DFT results

Compound & Symmetry & System & Method & Remark & Energy of substitution [eV] \\
\hline
AgAlSiS$_{4}$ & No. 82 & Zn$_{Al}$, 1/5 substitution & DFT-r2SCAN & - & 2.21 \\
BaCaAs2 & P-6m2 & Ge substituting for As, 1 in 16 & DFT-HSE06 & doubtful: it includes the strain energy of another functional's geometry & 1.87 \\
SrSnO$_{3}$ & No. 167 & Sb$_{Sn}$, 1/8 substitution & r2SCAN+rVV10 & - & 1.81 \\
In$_{5}$Ga$_{3}$Se$_{4}$S$_{4}$ & No. 1 & Br$_{Se}$ (site 2 of 4), 1/8 substitution & r2SCAN+D3(BJ) & doubtful: it includes the strain energy of another functional's geometry & 1.02 \\
B2 IrAl & Pm-3m & Au substituting for Ir, 1 in 16 & DFT-r2SCAN & - & 2.46 \\
Pd$_{3}$In & No. 221 & Pb$_{Pd}$, 1/24 substitution & DFT-PBEsol & - & -0.22 \\
MgCdSe$_{2}$ & No. 26 & In$_{Cd}$, 1/8 substitution & MACE-MPA-0 (machine-learned potential) & - & 0.66 \\
Co$_{2}$FeSi & No. 225 & Rh$_{Si}$, 1/8 substitution & SevenNet-0 (machine-learned potential) & - & 1.29 \\